{"compound": "the reaction Ni(tmeda)(C2H5)Cl* → Ni(tmeda)Cl* + C2H5* on Al-terminated NiAl(100)", "system": "tmeda: tetramethylethylenediamine", "method": "harmonic transition-state theory on rev-vdW-DF2", "remark": "this method missed its lab check on barriers; no saddle, as the path falls straight to the products", "log10 of the backward rate constant in s⁻¹ (300 °C, per site at unit coverages)": -9.6}
{"compound": "SiH4(ads) → SiH3(ads) + H(ads) on MoSi2(112) (tetragonal, Si termination, I precoverage 6.5 nm⁻²)", "system": "1.24 nm² surface supercell", "method": "harmonic transition-state theory on r2SCAN+rVV10//rev-vdW-DF2", "remark": "the same calculation in rev-vdW-DF2 missed its lab check on clean surfaces' barriers; the surface itself rearranges; the layer rearranges into a lower form than its reference; the layer has a lower arrangement that the search missed", "log10 of the backward rate constant in s⁻¹ (300 °C, per site at unit coverages)": 3.9}
{"compound": "surface reaction CH3OH(ads) + F(ads) → CH3O(ads) + HF(ads) on Ir(100)", "method": "harmonic transition-state theory on rev-vdW-DF2", "remark": "this method missed its lab check on barriers", "log10 of the backward rate constant in s⁻¹ (300 °C, per site at unit coverages)": 10.6}
{"compound": "reaction Pt(MeCp)(CH3)3* → Pt(MeCp)(CH3)2* + CH3* on Pt(111)", "method": "harmonic transition-state theory on r2SCAN+rVV10//rev-vdW-DF2", "remark": "the same calculation in rev-vdW-DF2 missed its lab check on barriers; an adsorbate's ring lies on the surface, and has nearly left its metal; only an estimate, as no saddle converged", "log10 of the backward rate constant in s⁻¹ (300 °C, per site at unit coverages)": -14.5}
{"compound": "reaction SiH3CH3* → CH3* + SiH3* on Ni/Si-terminated NiSi(111) precovered with 1.9 dmap per nm²", "system": "1.54 nm² cell, dmap: 1-dimethylamino-2-propoxide", "method": "harmonic transition-state theory on rev-vdW-DF2", "remark": "this method missed its lab check on clean surfaces' barriers; the layer has a lower arrangement that the search missed; a lower path, on which other bonds change too, may exist", "log10 of the backward rate constant in s⁻¹ (300 °C, per site at unit coverages)": -12.4, "log10 of the reaction probability per collision from the gas (300 °C, if the layer doesn't block it)": -16.3}
{"compound": "reaction SiH2I2* → SiH2I* + I* on Ni-terminated δ-Ni2Si(100) (axes b < a < c) precovered with 2.9 CH2CHCH2 per nm²", "system": "1.05 nm² surface supercell", "method": "harmonic transition-state theory on RPBE//rev-vdW-DF2", "remark": "the layer rearranges into a higher form than its reference, and a lower one may exist; the barrier may be too high, as the path starts above the reactants' lowest state; the saddle has no imaginary mode on a rigid slab; the barrier may be too low, as DFT didn't follow the whole path", "log10 of the backward rate constant in s⁻¹ (300 °C, per site at unit coverages)": -0.1}
{"compound": "CH3CH2OH(ads) → CH2CH2OH(ads) + H(ads) on acetylacetonate-covered Ru(0001) (2.5 ligands/nm²)", "system": "1.59 nm² cell, acac: acetylacetonate", "method": "harmonic transition-state theory on RPBE//rev-vdW-DF2", "log10 of the backward rate constant in s⁻¹ (300 °C, per site at unit coverages)": 4.6}
{"compound": "reaction Rh(MeCp)(chd)* → Rh(cyclo[C(CH2)CHCHCHCH])(chd)* + H* on Rh(111)", "system": "chd: 1,3-cyclohexadiene", "method": "harmonic transition-state theory on rev-vdW-DF2", "remark": "this method missed its lab check on barriers; an adsorbate's ring lies on the surface, and has nearly left its metal", "log10 of the backward rate constant in s⁻¹ (300 °C, per site at unit coverages)": -8.1}
{"compound": "AlH3Cl(a) → AlH2Cl(a) + H(a) on RuAl(110)-Al/Ru", "method": "harmonic transition-state theory on RPBE//rev-vdW-DF2", "log10 of the backward rate constant in s⁻¹ (300 °C, per site at unit coverages)": 3.1}
{"compound": "the reaction SiH2Cl2* → SiHCl2* + H* on Si-terminated C54-TiSi2(111) precovered with 5.9 I per nm²", "system": "1.36 nm² cell", "method": "harmonic transition-state theory on optB88-vdW//rev-vdW-DF2", "remark": "the same calculation in rev-vdW-DF2 missed its lab check on clean surfaces' barriers; the surface itself rearranges; an adsorbed state may be short-lived; the layer has a lower arrangement that the search missed; counts from the reactant's rearranged layer; the top may be too high, as its layer is in a higher form than the reactant's", "log10 of the backward rate constant in s⁻¹ (300 °C, per site at unit coverages)": 5.3}
{"compound": "decomposition of SiH2I2* to SiH2I* + I* over Co/Si-terminated CoSi(100) in the presence of preadsorbed atomic chlorine (8.5 atoms/nm²)", "system": "1.17 nm² surface supercell", "method": "harmonic transition-state theory on rev-vdW-DF2", "remark": "this method missed its lab check on clean surfaces' barriers; the surface itself rearranges; the layer rearranges into a higher form than its reference, and a lower one may exist; the saddle has no imaginary mode on a rigid slab; the barrier may be too low, as DFT didn't follow the whole path", "log10 of the backward rate constant in s⁻¹ (300 °C, per site at unit coverages)": 2.4}
{"compound": "the reaction Zr(Cp)* + H* → Zr* + CpH* on Al-terminated D023-ZrAl3(110)", "method": "harmonic transition-state theory on RPBE//rev-vdW-DF2", "remark": "only an estimate, as no saddle converged", "log10 of the backward rate constant in s⁻¹ (300 °C, per site at unit coverages)": 2.0}
{"compound": "the reaction TaCl5* → TaCl4* + Cl* on Al-terminated Al3Ta(110) precovered with 4.3 I per nm²", "system": "1.4 nm² cell", "method": "harmonic transition-state theory on optB88-vdW//rev-vdW-DF2", "remark": "the same calculation in rev-vdW-DF2 missed its lab check on clean surfaces' barriers; the layer rearranges into a higher form than its reference, and a lower one may exist; an adsorbed state may be short-lived", "log10 of the backward rate constant in s⁻¹ (300 °C, per site at unit coverages)": 9.6}
{"compound": "reaction NiCp(NO)* → Ni(NO)* + (Cp)* on Al-terminated Ni2Al3(10-11)", "method": "harmonic transition-state theory on rev-vdW-DF2", "remark": "this method missed its lab check on barriers; a ligand is bound by another atom than usual; it probably has a faster way to split; no saddle, and the path may rise further", "log10 of the backward rate constant in s⁻¹ (300 °C, per site at unit coverages)": 5.8}
{"compound": "reaction Al(C2H5)3Cl* + TiCpCl2* → Ti(C2H5)CpCl2* + Al(C2H5)2Cl* on Al-terminated Al3Ti(110)", "method": "harmonic transition-state theory on rev-vdW-DF2", "remark": "this method missed its lab check on barriers; a bond is so stretched that an adsorbate may be little more than its pieces; only an estimate, as no saddle converged", "log10 of the backward rate constant in s⁻¹ (300 °C, per site at unit coverages)": -0.1}
{"compound": "the reaction Cu(CH3CH(CH2)CH3)* → Cu(CH3C(CH2)CH3)* + H* on Al/Cu-terminated θ-CuAl2(101)", "method": "harmonic transition-state theory on rev-vdW-DF2", "remark": "this method missed its lab check on barriers", "log10 of the backward rate constant in s⁻¹ (300 °C, per site at unit coverages)": 6.4}
{"compound": "the reaction SiH2I2* → SiH2I* + I* on Si-terminated NbSi2(10-12) precovered with 5.2 I per nm²", "system": "1.53 nm² cell", "method": "harmonic transition-state theory on r2SCAN+rVV10//rev-vdW-DF2", "remark": "the same calculation in rev-vdW-DF2 missed its lab check on clean surfaces' barriers; the surface itself rearranges; an adsorbed state may be short-lived; a lower path, on which other bonds change too, may exist", "log10 of the backward rate constant in s⁻¹ (300 °C, per site at unit coverages)": -5.7}